First-principles data

* VAgSb [P4/nmm, tetragonal]: r²SCAN Sb 5p electron count per atom (filled states) 3.5, occupied Sb 5p band centre relative to E$_{F}$ -3.57 eV
* C$_{16}$H$_{18}$O$_{6}$ [P$\bar{1}$, triclinic]: r²SCAN+rVV10 C 2p electron count per atom (filled states) 2.7, DOS-weighted average of E − E$_{VBM}$ over occupied C 2p states -5.01 eV, H 1s electron count per atom (filled states) 0.7, DOS-weighted average of E − E$_{VBM}$ over occupied H 1s states -5.58 eV, O 2p electron count per atom (filled states) 4.5, DOS-weighted average of E − E$_{VBM}$ over occupied O 2p states -4.39 eV
* Tl4HgI6 [P4/mnc]: r²SCAN+rVV10 Tl 6s electron count per atom (filled states) 1.9, DOS-weighted average of E − E$_{VBM}$ over occupied Tl 6s states -4.12 eV, Tl 6p electron count per atom (filled states) 1.0, Hg 5d electron count per atom (filled states) 10, DOS-weighted average of E − E$_{VBM}$ over occupied Hg 5d states -6.52 eV, I 5p electron count per atom (filled states) 5.3
* Mn$_{2}$Rh$_{5}$SiB$_{2}$ [P4/mbm, tetragonal]: r²SCAN Mn 3d electron count per atom (filled states) 5.4, occupied Mn 3d band centre relative to E$_{F}$ -3.22 eV, Rh 4d electron count per atom (filled states) 8.3, occupied Rh 4d band centre relative to E$_{F}$ -3.46 eV, Si 3p electron count per atom (filled states) 2.7, occupied Si 3p band centre relative to E$_{F}$ -4.90 eV
* half-Heusler YPdBi: r²SCAN Y 4d electron count per atom (filled states) 2.0, DOS-weighted average of E − E$_{VBM}$ over occupied Y 4d states -2.83 eV, Pd 4d electron count per atom (filled states) 9.3, DOS-weighted average of E − E$_{VBM}$ over occupied Pd 4d states -3.80 eV, Bi 6s electron count per atom (filled states) 1.6, DOS-weighted average of E − E$_{VBM}$ over occupied Bi 6s states -11.63 eV
* Ac$_{2}$(CN$_{2}$)S$_{2}$ [C2/m, monoclinic]: r²SCAN N 2p electron count per atom (filled states) 3.8, DOS-weighted average of E − E$_{VBM}$ over occupied N 2p states -3.38 eV, S 3p electron count per atom (filled states) 4.6, DOS-weighted average of E − E$_{VBM}$ over occupied S 3p states -1.01 eV
* C$_{17}$H$_{16}$N$_{2}$O [P1, triclinic]: r²SCAN+rVV10 N 2p electron count per atom (filled states) 3.7, DOS-weighted average of E − E$_{VBM}$ over occupied N 2p states -3.65 eV
* La$_{2}$PdGa$_{3}$Ge$_{4}$ [P$\bar{4}$m2, tetragonal]: r²SCAN Ga 4s electron count per atom (filled states) 1.1, occupied Ga 4s band centre relative to E$_{F}$ -7.12 eV, Ga 4p electron count per atom (filled states) 2.0, occupied Ga 4p band centre relative to E$_{F}$ -4.54 eV, Ge 4s electron count per atom (filled states) 1.3, occupied Ge 4s band centre relative to E$_{F}$ -8.75 eV
* CsMgCrF$_{6}$ [P312, trigonal]: r²SCAN+U Cs 5p electron count per atom (filled states) 6.0, DOS-weighted average of E − E$_{VBM}$ over occupied Cs 5p states -5.93 eV, Cr 3d electron count per atom (filled states) 3.9, DOS-weighted average of E − E$_{VBM}$ over occupied Cr 3d states -1.95 eV, F 2p electron count per atom (filled states) 5.7, DOS-weighted average of E − E$_{VBM}$ over occupied F 2p states -3.50 eV
* CaNiSiN [P4/nmm, tetragonal]: r²SCAN Ni 3d electron count per atom (filled states) 8.9, occupied Ni 3d band centre relative to E$_{F}$ -2.57 eV, Si 3p electron count per atom (filled states) 2.6, occupied Si 3p band centre relative to E$_{F}$ -4.23 eV, N 2p electron count per atom (filled states) 4.6, occupied N 2p band centre relative to E$_{F}$ -3.29 eV
* CePaN2Te [I4mm]: r²SCAN Pa 5f electron count per atom (filled states) 1.6, DOS-weighted average of E − E$_{VBM}$ over occupied Pa 5f states -3.07 eV, N 2p electron count per atom (filled states) 3.7, DOS-weighted average of E − E$_{VBM}$ over occupied N 2p states -3.80 eV, Te 5s electron count per atom (filled states) 1.7, DOS-weighted average of E − E$_{VBM}$ over occupied Te 5s states -11.62 eV
* TiCuIn [P6$_{3}$/mmc, hexagonal]: r²SCAN Ti 3d electron count per atom (filled states) 2.9, occupied Ti 3d band centre relative to E$_{F}$ -1.57 eV, Cu 3d electron count per atom (filled states) 9.7, occupied Cu 3d band centre relative to E$_{F}$ -3.41 eV, In 5s electron count per atom (filled states) 1.3, occupied In 5s band centre relative to E$_{F}$ -6.32 eV
* Cs2Au3Sb4 [Fmmm]: r²SCAN+rVV10 Sb 5p electron count per atom (filled states) 3.7, occupied Sb 5p band centre relative to E$_{F}$ -2.59 eV
* K2Pb2USe6 [C2/m]: r²SCAN+rVV10 U 5f electron count per atom (filled states) 2.8, DOS-weighted average of E − E$_{VBM}$ over occupied U 5f states -0.97 eV, Se 4p electron count per atom (filled states) 4.5, DOS-weighted average of E − E$_{VBM}$ over occupied Se 4p states -1.63 eV
* ScV$_{6}$Ga$_{6}$ [Immm, orthorhombic]: r²SCAN Ga 4p electron count per atom (filled states) 2.3, occupied Ga 4p band centre relative to E$_{F}$ -2.57 eV
* Zn3Cr4PaO12 [Im-3]: r²SCAN+U Pa 5f electron count per atom (filled states) 1.4, occupied Pa 5f band centre relative to E$_{F}$ -3.03 eV, O 2p electron count per atom (filled states) 5.0, occupied O 2p band centre relative to E$_{F}$ -3.79 eV